Calculated properties

r²SCAN+rVV10 predicts that ordered Sn0.5Ge0.5O [Pc] ((010) plane strained biaxially by +1%, remaining dimensions unchanged) has a median energy of optical transitions of 5.024 eV, a strain energy per atom of 0.362 meV atom⁻¹ and a mean in-plane normal stress in the tension-positive convention of 0.692 GPa.
GGA-PBEsol predicts that α-Ga2O3 (sheared by +4.5% between the [11-20] and [1-100] axes) has a median energy of optical transitions of 9.371 eV, a strain energy per atom of 6.373 meV atom⁻¹ and a shear stress of 4.633 GPa.
DFT-LDA predicts that chalcopyrite CdGeP2 [I-42d] (+2.4% biaxial strain in the (110) plane, other dimensions held) has a median energy of optical transitions of 3.134 eV.
TASK predicts that RuAl2 [I4/mmm] (remark: doubtful: so small a gap may close between the k-points) has a median energy of optical transitions of 3.671 eV.
r2SCAN meta-GGA predicts that Ge2Sn2STe3 [P4mm] has a median energy of optical transitions of 1.554 eV.
HSE06+BSE gives PdGeS [Pca2_1] (+0.75% isotropic strain within the (010) plane) a median energy of optical transitions of 2.387 eV.
GGA-PBEsol predicts that perovskite CdTiO3 [Pnma] has a median energy of optical transitions of 4.688 eV.
r²SCAN+D4 predicts that SeO2 [P4_2/mbc] has a median energy of optical transitions of 7.223 eV.
rSCAN gives Na2CdBr4 [Cmmm] (under uniaxial strain of -0.75% in the [001] direction) a median energy of optical transitions of 8.794 eV, a strain energy per atom of 0.221 meV atom⁻¹ and a uniaxial stress (+ tensile, − compressive) of -0.297 GPa.
mTASK gives Ga4Al2N5P [Cm] a median energy of optical transitions of 8.262 eV.
HLE16 predicts that Ba3As2S8 [P-3m1] has a median energy of optical transitions of 6.506 eV.
r2SCAN meta-GGA predicts that double perovskite Sr2AlTaO6 (+1.5% isotropic strain within the (110) plane) has a median energy of optical transitions of 9.549 eV, a strain energy per atom of 6.032 meV atom⁻¹ and a mean in-plane normal stress in the tension-positive convention of 5.612 GPa.
MVS predicts that In2B2Al3As7 [R3m] (remark: doubtful: so small a gap may close between the k-points) has a median energy of optical transitions of 4.854 eV.
MS2 predicts that Lu2S3 [R-3m] has a median energy of optical transitions of 6.024 eV.
mBJ predicts that Cs2MgZnAg2S4 [C222] has a median energy of optical transitions of 7.145 eV.
rev-vdW-DF2 gives β-SnS (+1.6% strain along the [010] axis, no transverse cell relaxation) a median energy of optical transitions of 2.519 eV, a strain energy per atom of 0.864 meV atom⁻¹ and a uniaxial stress (+ tensile, − compressive) of 0.810 GPa.